Computed values

PBEsol on rescaled r2SCAN geometries predicts that O at an interstitial site in CoAl (cobalt aluminide) in Pm-3m, cubic (energetically preferred site, O with 2 Co and 4 Al neighbors, referenced to O2 gas) (remark: not checked against measurements; run without spin, though r2SCAN would give the crystal moments) has a solution energy without ZPE correction of -0.10 eV and a solution energy including r2SCAN zero-point energy of -0.08 eV.
ωB97M-V//PBE0-D3(BJ) predicts that the gas-phase reaction Ni(nacnac)2 → Ni(nacnac) + nacnac (nacnac: N,N'-dimethyl-2,4-pentanediiminato) (remark: not checked against measurements) has a reaction enthalpy for bond cleavage at 298 K of 358.1 kJ/mol, a reaction Gibbs energy, Δ_rG, at T = 298 K and p = 1 bar of 296 kJ/mol, a reaction Gibbs energy, Δ_rG, at T = 500 K and p = 1 bar of 252 kJ/mol and a reaction Gibbs energy, Δ_rG, at T = 700 K and p = 1 bar of 208 kJ/mol.
RPBE on rescaled r2SCAN geometries gives one fluorine atom captured by a single vacancy in Al (aluminum) in Fm-3m, cubic (F coordinated by 3 Al, vacancy formation energy included, F from HF releasing H2) (remark: not checked against measurements) a solution energy without ZPE correction of 0.57 eV and a solution energy including r2SCAN zero-point energy of 0.51 eV.
r2SCAN+rVV10 predicts that the reaction [C6H6N]* + MoOCl4 → Cl* + [C6H6N]MoOCl3 at a full inhibitor layer of aniline (bound by aniline + OH* → C6H6N* + H2O; 4.5 per nm²) on a-Al2O3 with a surface OH coverage of 7.2 per nm² (cell footprint 1.11 nm²) (remark: not checked against measurements; a higher saddle may lie on the way; from a constrained structure, not a true saddle; one patch of a glass that a learned potential made; the adsorbed precursor is ionized, so this holds only at about one per cell; the constraint may raise the top; the slab has a lower form) has a ΔE‡ (from the adsorbed state) of 3.42 eV.